* W in Im-3m, random distribution of F on the W sublattice, mean over directions with stationary atoms, 6.0 defects for every 100 sites of the host lattice: r2SCAN + Kubo-Greenwood on PBEsol geometries (remark: spin-orbit coupling, which is left out, would probably raise it; many defects may have changed form on relaxing) residual resistivity ρ0 74.7 uOhm cm, ρ_res/c (c = defect concentration) 12 μΩ cm per % of sites